DFT results

Calculations on CsRb$_2$Mg$_2$Cl$_7$ (cesium rubidium magnesium chloride) (#139) with r2SCAN+rVV10 yield a volumetric mass density of 3.06 g/cm³, a formation energy with respect to competing phases of 5 meV per atom and a cohesive energy of the solid of 3.59 eV/atom.
With DFT-r2SCAN, we obtain for TiTaTc2 (Fm-3m) a shear modulus G of 106 GPa and a Young's modulus E of 279 GPa.
With DFT-r2SCAN, we obtain for Co$_2$Pd$_2$Pt intermetallic (#139) (transition: Curie) an energy of the spin-disordered state relative to the magnetically ordered state of 131 meV per spin, a local magnetic moment size in the magnetically disordered state relative to the ordered state of 98 % and a pressure difference Δp (magnetically disordered minus ordered) of 2.8 GPa.
With DFT-r2SCAN, we obtain for K$_2$Pd$_3$Se$_4$ (potassium palladium selenide) (#69) a bulk modulus K of 23 GPa.
Calculations on In$_{12}$Sn$_5$Te$_{12}$ (indium tin telluride) (#217) with DFT-HSE06 yield a theoretical minimum vertical gap between the valence and conduction bands of 1.16 eV.
With r2SCAN+rVV10, we obtain for K7In7Al2S16 (P1) a magnetic moment of 0.00 μB/atom.
With DFT-r2SCAN, we obtain for LuZnBe(PO$_4$)F$_4$ (#8) an atomic volume of 12.2 Å^3/atom.
Calculations on Bi$_3$O$_3$(AsO$_4$) (#160) with DFT-r2SCAN yield a theoretical minimum vertical gap between the valence and conduction bands of 2.71 eV.